First-principles data

| formula | symmetry | method | surface energy per unit area [J/m²] |
|---|---|---|---|
| Cu3GaTe4(100) slab | Pmn2_1 | r2SCAN+rVV10 | 0.54 |
| CdCr2Te4(111) slab | Fd-3m | DFT (r2SCAN) | 0.56 |